Computed values

* reaction Rh(C2H4)2(acac)* → Rh(CH3C(O)CHC(CH2)O)(C2H4)2* + H* on Rh(111), acac: acetylacetonate: RPBE//rev-vdW-DF2 (remark: it probably has a faster way to split; the reactant is unbound in this method, so this means little) activation barrier from the adsorbed reactant 0.55 eV
* Ta_5 cluster on the clean m-HfO2(-111) surface, non-reacted adsorption configuration: r2SCAN+rVV10 (remark: this method missed its lab check) energy of the heaped or upright form less the flat-lying form -1.08 eV
* low-density amorphous structure of InGaZnO4 at 5.53 grams per cubic centimetre, O atom (bonded to 2 In and 1 Zn; 2.74 Å from the defect) at interstitial H (charge -1; as a hydroxyl; nearest metals Ga at 2.4 Å, In at 2.6 Å, In at 2.8 Å, Ga at 2.8 Å and In at 2.8 Å): r2SCAN meta-GGA (remark: not checked against measurements; a learned potential made the glass; the structure isn't a minimum in HSE06; metals trap two of the electrons, and in HSE06 such forms are almost never as stable as charge +1; includes a lasting rearrangement of the glass; without the cell's charged background, about 0.2 eV higher per unit of positive charge; with the core hole its sign may differ) initial-state O 1s binding-energy shift (relative to its element's mean in the defect-free film) -0.63 eV, initial-state O 1s binding-energy shift (relative to the same atom without the defect) -0.38 eV
* Ge vacancy near the interface of pseudomorphic Si0.75Ge0.25 on Si(001), 0.7 Å from interface 1 on the Si0.75Ge0.25 side, site with 4 Si neighbors: HSE06 hybrid DFT (remark: one site in one model; the defect moves or rebonds away from this site; this method missed its lab check) transition level above valence band of Si0.75Ge0.25 (-1/-2) 0.75 eV, transition level below conduction band of Si0.75Ge0.25 (-1/-2) 0.16 eV, transition level above valence band of Si (-1/-2) 1.02 eV, transition level below conduction band of Si (-1/-2) 0.11 eV
* the gas-phase dissociative ionization e⁻ + Ni(CO)2(N2) → Ni(CO)(N2) + CO⁺ + 2 e⁻: PBE0-D3(BJ)//ωB97X-D3(BJ) (remark: not checked against measurements) thermochemical threshold energy at 0 K 15.34 eV
* non-crystalline Ga-Zn oxide of metal composition Ga:Zn = 5:1, Ga atom (bonded to 5 O at 1.89 to 1.97 Å) (the lower in coupling of 2 such), quenched, defect-free, sample ID 1: HSE06 on r2SCAN geometries (remark: such values missed their lab check; a learned potential made the glass) quadrupole coupling C_Q of ⁷¹Ga 11.7 MHz
* polar orthorhombic (Pca21) Hf0.5Zr0.5O2 with S on 3.12% of the anion sites, stress-free, one quasi-random Hf16Zr16O62S2 cell, lowest unconstrained path found for polarization reversal in 32 formula units: HSE06 on r2SCAN+rVV10 geometries (remark: not checked against measurements) switching barrier 40.0 meV per formula unit
* ScAl7N8 (Cm), As on Al's site, an ordered alloy, on the 2a site with 4 N neighbours at a mean 1.91 Å, with the pure elements as reservoirs: HSE06 hybrid DFT (remark: not checked against measurements) formation energy with Fermi level in mid gap 5.16 eV, most stable charge with Fermi level in mid gap 2 e, formation energy with Fermi level at valence band top (charge +2) -0.21 eV, formation energy with Fermi level at valence band top (charge 0) 5.82 eV, formation energy with Fermi level at valence band top (charge -2) 14.28 eV, formation energy with Fermi level at valence band top (charge -4) 24.66 eV
* vacancy-compensated La-doped Pca2₁ Hf0.5Zr0.5O2, La on 6.25% of cation sites and vacancies on 1.56% of O sites, ε = -2% (biaxial), (001) film, Hf15Zr15La2O63 SQS supercell, uniform P reversal, spacer and polar layers trading places: GGA-PBEsol (remark: not checked against measurements) switching barrier 55.0 meV per formula unit, energy of the reversed state relative to the start, with the dopants left in place 38.2 meV per formula unit, spontaneous polarization (half the charge switched along c) 52.8 μC/cm²
* etch reaction of GeH2(GeH3)-GeH3 with NH4⁺/HF2⁻ (germanium cluster model, Ge-Ge bond breaking, aqueous), 3 additional explicit water molecules, 1 M preassociated etchant, direct pathway without adduct formation: ωB97M-V/SMD//B3LYP-D4 (remark: this method missed its lab check) Gibbs energy of the reactant complex relative to the separated reactants (25 °C) 25.7 kJ/mol, Gibbs energy of the first intermediate relative to the separated reactants (with the bond broken and a new group on the center, 25 °C) 150.3 kJ/mol, Gibbs energy of the second intermediate relative to the separated reactants (with the bond broken and a new group on the center, 25 °C) 151.2 kJ/mol, Gibbs energy of the product complex relative to the separated reactants (25 °C) 29.4 kJ/mol
* non-crystalline Ga-Zn oxide of metal composition Ga:Zn = 2:1, O atom (bonded to 1 Ga and 2 Zn; to 2 Ga and 2 Zn without the defect; 3.99 Å from the defect) at interstitial H (charge -1; as a hydroxyl; nearest metals Ga at 2.5 Å, Ga at 2.5 Å, Zn at 2.9 Å, Ga at 3.0 Å and Ga at 3.2 Å): r2SCAN meta-GGA (remark: not checked against measurements; a learned potential made the glass; metals trap two of the electrons, and in HSE06 such forms are almost never as stable as charge +1; includes a lasting rearrangement of the glass; without the cell's charged background, about 0.2 eV higher per unit of positive charge; with the core hole its sign may differ) initial-state O 1s binding-energy shift (relative to its element's mean in the defect-free film) -0.47 eV, initial-state O 1s binding-energy shift (relative to the same atom without the defect) -1.17 eV
* Σ3 (110)/(114)[1-10] asymmetric tilt grain boundary in fluorite CoSi2: RPBE (remark: not checked against measurements; may include another fault beside the boundary; a lower structure may exist; may depend on the cell's size) grain boundary energy 0.948 J/m²
* diamond cubic Si (Fd-3m), Ni on Si's site, in its lowest form at each charge: DD-r2SCAN (remark: the spin is unsure) relaxation volume (charge -2, Fermi level at the valence band top) -6.2 Å³, relaxation volume (charge -2, Fermi level at the conduction band bottom) -0.8 Å³, slope of the formation energy with tensile biaxial strain in the (001) plane (charge -2, Fermi level at the valence band top, minimum over orientations) 11 meV/%, slope of the formation energy with tensile biaxial strain in the (001) plane (charge -2, Fermi level at the valence band top, maximum over orientations) 68 meV/%, slope of the formation energy with tensile strain under uniaxial stress along [110] (charge -2, Fermi level at the valence band top, minimum over orientations) -38 meV/%, slope of the formation energy with tensile strain under uniaxial stress along [110] (charge -2, Fermi level at the valence band top, maximum over orientations) 48 meV/%
* zb-AlN with 18.8% of the cations replaced by Ca and 6.25% of the N sites left vacant for charge compensation, σ = 0, single SQS configuration, Al39Ca9N45: r2SCAN+rVV10 (remark: not checked against measurements) energy relative to the wurtzite phase 149.8 meV per formula unit
* α-cristobalite SiO2(101) surface with 4.9 single silanol groups per nm², C atom (in C12H29HfN3; bonded to 2 H, N and C; one of 5 alike) of the adsorbed product of the step O-Hf(NEt2)3* + H → O-Hf(NEt2)2(NEtCHMe)* + H2 (earlier: Hf(NEt2)4 binds at O-H and loses NEt2 as HNEt2), at a coverage of 0.61/nm²: r2SCAN+rVV10 (remark: the product may have lower forms) shortest bond length C-H 1.09 Å, longest bond length C-H 1.10 Å, bond length C-N 1.46 Å, bond length C-C 1.53 Å, height above the adsorbate-free surface's top heavy atom 3.8 Å
* pseudomorphic Pt overlayer on Ta(110): GGA-PBEsol (remark: the same calculation in r2SCAN+rVV10 missed its lab check on wetting; the program warned about an electronic state) binding energy per atom of the first monolayer against free atoms (positive if bound) 7.62 eV